Simulation summary

| Crystal | Symmetry | Functional | Result |
|---|---|---|---|
| Zn2AuMgLa | Imm2, No. 44 | DFT-r2SCAN | interband contribution to ε2 at 0.5 eV 111; interband contribution to ε2 at 0.75 eV 44; interband contribution to ε2 at 1 eV 31; interband contribution to ε2 at 1.25 eV 21; interband contribution to ε2 at 1.5 eV 20; interband contribution to ε2 at 2 eV 15 |
| Mn2Ni9Zn | P4/mmm | DFT-r2SCAN | interband contribution to ε2 at 3 eV 15; interband contribution to ε2 at 5 eV 6.5 |
| CuPtIrZr | Pmmm, No. 47 | DFT-r2SCAN | interband contribution to ε2 at 3 eV 29; interband contribution to ε2 at 5 eV 9.3 |
| W3Ta4Ti | Pmmm, No. 47 | DFT-r2SCAN | interband contribution to ε2 at 0.5 eV 105; interband contribution to ε2 at 0.75 eV 73; interband contribution to ε2 at 1 eV 47; interband contribution to ε2 at 1.25 eV 23; interband contribution to ε2 at 1.5 eV 17; interband contribution to ε2 at 2 eV 15 |
| Zn2Cu3Ni | C2/m, No. 12 | DFT-r2SCAN | interband contribution to ε2 at 0.5 eV 94; interband contribution to ε2 at 0.75 eV 62; interband contribution to ε2 at 1 eV 34; interband contribution to ε2 at 1.25 eV 24; interband contribution to ε2 at 1.5 eV 20; interband contribution to ε2 at 2 eV 13 |
| RuMnHf2 | P4/mmm, No. 123 | DFT-r2SCAN | interband contribution to ε2 at 0.5 eV 44; interband contribution to ε2 at 0.75 eV 39; interband contribution to ε2 at 1 eV 25; interband contribution to ε2 at 1.25 eV 23; interband contribution to ε2 at 1.5 eV 18; interband contribution to ε2 at 2 eV 16 |
| Bi2PtPd8 | Immm, No. 71 | DFT-r2SCAN | interband contribution to ε2 at 0.5 eV 111; interband contribution to ε2 at 0.75 eV 77; interband contribution to ε2 at 1 eV 56; interband contribution to ε2 at 1.25 eV 41; interband contribution to ε2 at 1.5 eV 33; interband contribution to ε2 at 2 eV 20 |
| CuY2Ge4 | Amm2, No. 38 | DFT-r2SCAN | interband contribution to ε2 at 0.5 eV 51; interband contribution to ε2 at 0.75 eV 37; interband contribution to ε2 at 1 eV 28; interband contribution to ε2 at 1.25 eV 29; interband contribution to ε2 at 1.5 eV 28; interband contribution to ε2 at 2 eV 22 |
| CaSc2Ga4 | Immm | DFT-r2SCAN | interband contribution to ε2 at 0.5 eV 30; interband contribution to ε2 at 0.75 eV 25; interband contribution to ε2 at 1 eV 20; interband contribution to ε2 at 1.25 eV 28; interband contribution to ε2 at 1.5 eV 22; interband contribution to ε2 at 2 eV 14 |
| Ir2RhMn | I4/mmm, No. 139 | DFT-r2SCAN | interband contribution to ε2 at 3 eV 22; interband contribution to ε2 at 5 eV 5.9 |
| LaCaTe2 | R-3m, No. 166 | r²SCAN+rVV10 | interband contribution to ε2 at 0.5 eV 0.92; interband contribution to ε2 at 0.75 eV 7.7; interband contribution to ε2 at 1 eV 2.0; interband contribution to ε2 at 1.25 eV 1.3; interband contribution to ε2 at 1.5 eV 2.5; interband contribution to ε2 at 2 eV 2.0 |
| CoMo3B3 | Cmcm, No. 63 | DFT-r2SCAN | interband contribution to ε2 at 0.5 eV 96; interband contribution to ε2 at 0.75 eV 63; interband contribution to ε2 at 1 eV 53; interband contribution to ε2 at 1.25 eV 44; interband contribution to ε2 at 1.5 eV 36; interband contribution to ε2 at 2 eV 28 |
| Sn4SrNa2 | C2/c, No. 15 | DFT-r2SCAN | interband contribution to ε2 at 0.5 eV 7.0; interband contribution to ε2 at 0.75 eV 10; interband contribution to ε2 at 1 eV 10; interband contribution to ε2 at 1.25 eV 21; interband contribution to ε2 at 1.5 eV 19; interband contribution to ε2 at 2 eV 19 |
| TaGeSi | P4/nmm, No. 129 | DFT-r2SCAN | interband contribution to ε2 at 3 eV 19; interband contribution to ε2 at 5 eV 17 |
| 4H-BaCrO3 | P63/mmc | r²SCAN+U | interband contribution to ε2 at 3 eV 0.85; interband contribution to ε2 at 5 eV 5.1 |
| Ru2ThGe2 | I4/mmm, No. 139 | DFT-r2SCAN | interband contribution to ε2 at 0.5 eV 23; interband contribution to ε2 at 0.75 eV 16; interband contribution to ε2 at 1 eV 12; interband contribution to ε2 at 1.25 eV 12; interband contribution to ε2 at 1.5 eV 13; interband contribution to ε2 at 2 eV 18 |
| D022-Al3Sc | I4/mmm, No. 139 | DFT-r2SCAN | interband contribution to ε2 at 3 eV 21; interband contribution to ε2 at 5 eV 11 |
| CeIrGe | Pnma | DFT-r2SCAN | interband contribution to ε2 at 0.5 eV 57; interband contribution to ε2 at 0.75 eV 45; interband contribution to ε2 at 1 eV 34; interband contribution to ε2 at 1.25 eV 30; interband contribution to ε2 at 1.5 eV 26; interband contribution to ε2 at 2 eV 22 |
| Pt2Y3Ge3 | Cmcm, No. 63 | DFT-r2SCAN | interband contribution to ε2 at 0.5 eV 25; interband contribution to ε2 at 0.75 eV 24; interband contribution to ε2 at 1 eV 31; interband contribution to ε2 at 1.25 eV 23; interband contribution to ε2 at 1.5 eV 16; interband contribution to ε2 at 2 eV 18 |
| CaLaPd2P2 | P-3m1 | DFT-r2SCAN | interband contribution to ε2 at 3 eV 8.5; interband contribution to ε2 at 5 eV 7.2 |
| Rh2SrSi2 | I4/mmm, No. 139 | DFT-r2SCAN | interband contribution to ε2 at 0.5 eV 20; interband contribution to ε2 at 0.75 eV 24; interband contribution to ε2 at 1 eV 21; interband contribution to ε2 at 1.25 eV 19; interband contribution to ε2 at 1.5 eV 19; interband contribution to ε2 at 2 eV 13 |
| TaTi4B6 | Cmmm, No. 65 | DFT-r2SCAN | interband contribution to ε2 at 3 eV 16; interband contribution to ε2 at 5 eV 8.9 |
| VTi2C3 | Immm, No. 71 | DFT-r2SCAN | interband contribution to ε2 at 3 eV 19; interband contribution to ε2 at 5 eV 11 |
| ZnCoSc2 | Cmcm, No. 63 | DFT-r2SCAN | interband contribution to ε2 at 0.5 eV 65; interband contribution to ε2 at 0.75 eV 31; interband contribution to ε2 at 1 eV 18; interband contribution to ε2 at 1.25 eV 11; interband contribution to ε2 at 1.5 eV 9.8; interband contribution to ε2 at 2 eV 13 |
| Ba2MgAl2 | C2/m | DFT-r2SCAN | interband contribution to ε2 at 0.5 eV 41; interband contribution to ε2 at 0.75 eV 30; interband contribution to ε2 at 1 eV 27; interband contribution to ε2 at 1.25 eV 19; interband contribution to ε2 at 1.5 eV 18; interband contribution to ε2 at 2 eV 17 |
| Ni2Zr2Ge | P4/mbm, No. 127 | DFT-r2SCAN | interband contribution to ε2 at 3 eV 21; interband contribution to ε2 at 5 eV 10 |
| AuCuSr2P2 | P-6m2, No. 187 | DFT-r2SCAN | interband contribution to ε2 at 0.5 eV 8.0; interband contribution to ε2 at 0.75 eV 3.0; interband contribution to ε2 at 1 eV 2.9; interband contribution to ε2 at 1.25 eV 2.7; interband contribution to ε2 at 1.5 eV 2.5; interband contribution to ε2 at 2 eV 9.2 |
| Pt2IrLa4 | C2/m, No. 12 | DFT-r2SCAN | interband contribution to ε2 at 0.5 eV 53; interband contribution to ε2 at 0.75 eV 35; interband contribution to ε2 at 1 eV 25; interband contribution to ε2 at 1.25 eV 26; interband contribution to ε2 at 1.5 eV 20; interband contribution to ε2 at 2 eV 16 |
| Ca2PtSi3 | P6/mmm | DFT-r2SCAN | interband contribution to ε2 at 3 eV 13; interband contribution to ε2 at 5 eV 5.5 |
| NbHf4Sc3N8 | R-3m, No. 166 | DFT-r2SCAN | interband contribution to ε2 at 3 eV 2.2; interband contribution to ε2 at 5 eV 4.0 |
| InZnAg4 | P4/mmm, No. 123 | DFT-r2SCAN | interband contribution to ε2 at 3 eV 8.4; interband contribution to ε2 at 5 eV 3.0 |
| Rb5CeO4 | Cmmm | r²SCAN+rVV10 | interband contribution to ε2 at 3 eV 1.3; interband contribution to ε2 at 5 eV 1.4 |